Compound, Symmetry, Case, Functional, Remark, Result
CaAl4S7, Pmn2_1, "aluminum-on-sulfur antisite (AlS), site multiplicity 4, Wyckoff letter b, coordinates 0.24, 0.82, 0.35", r²SCAN with HSE06 band edges, further charges may be stable, transition level ε(+3/+1) measured from the VBM 1.92 eV; transition level ε(+3/+1) measured down from the CBM 2.60 eV; transition level ε(+1/-1) measured from the VBM 2.81 eV; transition level ε(+1/-1) measured down from the CBM 1.71 eV; transition level ε(-1/-2) measured from the VBM 3.98 eV; transition level ε(-1/-2) measured down from the CBM 0.53 eV
BaGa4O7, Pmn2_1, "silicon substituting for gallium (SiGa), site multiplicity 4, Wyckoff letter b, coordinates 0.12, 0.68, 0.5", DD-RSH-CAM, further charges may be stable, transition level ε(+1/-1) measured from the VBM 6.46 eV; transition level ε(+1/-1) measured down from the CBM 0.03 eV
SrGa2As2, P2/m, "(001) face, top layer Ga, then As, from the bulk band edges", DFT (r2SCAN), -, ionization energy 3.8 eV
Ti10Si7, P-31m, "(0001) face, top layer 3 Ti, then 3 Si", DFT (r2SCAN), -, E_vac − EF 4.0 eV
6H-Ba3NiRu2O9, -, "(10-10) face, top layer half a plane of Ba2Ni2, then O, from the bulk band edges", r²SCAN+U, -, E_vac − E_CBM 2.8 eV
ThRu2Si2, I4/mmm, dilute Ag solute, DFT (r2SCAN), it replaces Ru, dissolution energy at saturation 0.75 eV; volume change of the host lattice 2.5 Å³ per solute atom
2H-MoS2, -, gold substituting for molybdenum (AuMo), r²SCAN+rVV10 with HSE06 band edges, -, transition level ε(+1/0) measured from the VBM 0.14 eV; transition level ε(+1/0) measured down from the CBM 1.33 eV; transition level ε(0/-1) measured from the VBM 0.72 eV; transition level ε(0/-1) measured down from the CBM 0.75 eV; transition level ε(-1/-2) measured from the VBM 1.25 eV; transition level ε(-1/-2) measured down from the CBM 0.23 eV
SrAlF5, P2_1/c, native strontium interstitial (Sr_i), hybrid DFT (HSE06), further charges may be stable, transition level ε(+2/+1) measured from the VBM 8.53 eV; transition level ε(+2/+1) measured down from the CBM 1.29 eV; transition level ε(+1/0) measured from the VBM 9.34 eV; transition level ε(+1/0) measured down from the CBM 0.48 eV